Calculated properties

crystal & space group & system & measured & theory & remark & computed band gap Eg [eV] \\
\hline
(11-20) Ga2NAs surface & P3m1, #156 & 5.4 Å film & - & GGA-PBEsol & - & 0.54 \\
SnHfSi2O8 & I-4m2, #119 & - & - & PBE0 & - & 5.41 \\
(0001) hcp Cu surface & - & 8.3 Å film & bulk Cu (phase not stated): band gap 0 eV (a metal, no gap) & GGA-PBE & - & 0.00 \\
(010) GaAl2In3P3As3 surface & Cm, #8 & 12.3 Å film & - & PBE0@PBE & - & 2.42 \\
Ti3Ta3Ru4Cu2 & P-3m1 & - & - & GGA-PBE & - & 0.00 \\
(11-20) GaBN2 surface & R3m, #160 & 7.2 Å film & - & GGA-PBEsol & - & 1.81 \\
(11-20) TiZrHfN3 surface & P3m1, #156 & 4.7 Å film & - & optB88-vdW & - & 0.00 \\
tetragonal PbBaO3 & I4/mcm, #140 & - & - & PBE0@PBE & - & 0.92 \\
rhombohedral Al4C3 & R-3m & - & band gap 3.0 eV (approximate value) & LDA & - & 1.31 \\
(100) SnSiO4 surface & Pmn2_1, #31 & 7.4 Å film & - & HSE06@PBE & - & 2.24 \\
(11-20) Ga2S3 surface & R-3, #148 & 12.4 Å film & bulk Ga2S3 (Cc): band gap 2.8 eV & HSE06@PBE & doubtful: the cells may differ in a second way, such as a distortion that only some of them made, so their differences needn't come from the stated change & 2.64 \\
WTaGe2Si2 & Cm, #8 & - & - & r²SCAN & - & 0.00 \\
(101) L10 FeNi surface & - & 12.3 Å film & - & WC & - & 0.00 \\
Pt3Se5S & - & nanosheet & - & HSE & - & 2.14 \\
(100) tetragonal HfO2 surface & - & 7.2 Å film & bulk HfO2 (phase not stated): band gap 5.78 eV & PBE0@PBE & - & 6.34 \\
(11-20) HgCdTe2 surface & P3m1, #156 & 6.9 Å film & - & HSEsol & - & 2.05 \\